{"compound": "Al2O3 in non-crystalline form", "system": "reaction Al-O + CH3OH → Al-OCH3 + H-O of one molecule with one Al-O bond, one representative bond of length 1.91 Å between the attacked Al (bound to 5 O) and the departing O (bound to 4 Al, at 91°, 92° and 156° to the bond)", "method": "transition-state theory on r²SCAN+rVV10", "remark": "not checked against measurements; a learned potential made the glass; other bonds change too; the search is unsure in glasses with a metal; the attacked bond doesn't fully break; includes a lasting rearrangement of the glass; no tunnelling or back reaction", "log10 of the reaction rate per bond in s⁻¹ at 400 °C, in equilibrium with the gas at 1 bar": -29.3, "log10 of the reaction rate per bond in s⁻¹ at 900 °C, in equilibrium with the gas at 1 bar": -15.6}
{"compound": "dissociative electron ionisation of an isolated TiF4(OH2) molecule giving neutral TiF3(OH2), F⁺ and 2 outgoing electrons", "method": "PBE0-D3(BJ)//ωB97X-D3(BJ)", "remark": "not checked against measurements", "thermodynamic threshold (T = 0 K) [eV]": 22.78}
{"compound": "SiH3OH* → SiH3* + OH* on Si-terminated Mo3Si(110)", "method": "r²SCAN+rVV10//rev-vdW-DF2", "remark": "not checked against measurements", "reaction energy at infinite separation of the adsorbed species [eV]": 0.25}
{"compound": "hydroxyl-covered MgO(111) with a starting bridging OH coverage of 13.1 nm⁻², after HF adsorption to 4.4 nm⁻²", "system": "0.92 nm² supercell", "method": "r²SCAN+rVV10", "remark": "a rebuilt layer, which a real surface needn't reach; from a provisional projection", "mean ICOHP per H-O bond, added H with 1 O neighbors [eV]": -9.34, "mean H-O bond order (ICOBI) for added H bonded to 1 O": 0.75}
{"compound": "Mn at the Cu(111)/TiN(111) coincidence interface with Ti-terminated TiN", "system": "most open Cu site substituted (one solute per 0.66 nm²), 4:3 commensurate cells, misorientation 30°, TiN strains -2.4% and -2.4%", "method": "r²SCAN", "remark": "not checked against measurements; an idealized interface, with no sites tried inside the TiN", "ΔE_seg (bulk Cu substitutional reference, negative = exothermic segregation) [eV]": 0.02}
{"compound": "MoSi2", "space_group": "I4/mmm", "system": "cleavage on the (100) plane, C11b structure, cut between atomic planes 1.60 Å apart, with Mo and Si outermost on both sides", "method": "r²SCAN", "areal density of broken bonds [per nm²]": 47.9, "longitudinal modulus along the plane normal [GPa]": 422}
{"compound": "gas-phase dissociative ionization e⁻ + AlCl(NEtMe) → AlCl⁺ + NEtMe + 2 e⁻", "method": "ωB97M-V//ωB97X-D3(BJ)", "remark": "not checked against measurements", "thermodynamic threshold (T = 0 K) [eV]": 10.94}
{"compound": "reduced-density amorphous InGaZnO4 (ρ = 5.24 g cm⁻³)", "system": "Ga atom (bonded to 5 O at 1.85 to 2.13 Å), pristine structure from quench run 4", "method": "r²SCAN with semicore states", "remark": "such values missed their lab check; a learned potential made the glass", "⁷¹Ga quadrupole coupling C_Q (eQV_zz/h) [MHz]": 22.4}
{"compound": "Si (Fd-3m) doped with 1.56 at.% substitutional Al (7.7×10²⁰ cm⁻³)", "system": "neutral dopants in a periodic supercell, undoped r2SCAN lattice parameters, without SOC", "method": "TASK on r²SCAN geometries", "remark": "not checked against measurements", "distance of EF below the VB edge (undoped host, equal number of holes, jellium countercharge) [eV]": 0.290}
{"compound": "formation of SiHCl2 and SiH3Cl from SiHCl3 and SiH3 via gas-phase abstraction", "method": "transition-state theory with Eckart tunneling on ωB97M-V//ωB97X-D3(BJ)", "decadic logarithm of the reaction rate constant in cm³ per molecule per second at 100 °C in the high-pressure limit": -24.7, "decadic logarithm of the reaction rate constant in cm³ per molecule per second at 200 °C in the high-pressure limit": -22.2, "decadic logarithm of the reaction rate constant in cm³ per molecule per second at 300 °C in the high-pressure limit": -20.6, "decadic logarithm of the reaction rate constant in cm³ per molecule per second at 400 °C in the high-pressure limit": -19.5}
{"compound": "Mg substituting for Ni at the Σ3 (112)[1-10] symmetric tilt grain boundary in NiAl with the CsCl structure", "system": "lowest-energy site, one solute atom per 0.80 nm²", "method": "r²SCAN", "closest Mg-Ni separation at the solute atom [Å]": 2.43, "closest Mg-Al separation at the solute atom [Å]": 2.58, "atomic volume of the Mg solute (Voronoi) [Å3]": 13.4}
{"compound": "gas-phase reaction AlF3(SMe2) → AlF3 + Me2S", "method": "a collision-limit estimate on PBE0-D3(BJ)", "remark": "not checked against measurements", "upper-bound log10 k(p→∞) at 200 °C, with k in s⁻¹": 3.3, "upper-bound log10 k(p→∞) at 300 °C, with k in s⁻¹": 5.8, "upper-bound log10 k(p→∞) at 400 °C, with k in s⁻¹": 7.5}